Calculated properties

[GGA-PBEsol] barium zirconium titanium oxide (Ba2ZrTiO6) [P4/mmm, no. 123], uniaxially strained by +1% along [001]: strain energy = 1.058 meV atom⁻¹, uniaxial stress (+ tensile, − compressive) = 2.642 GPa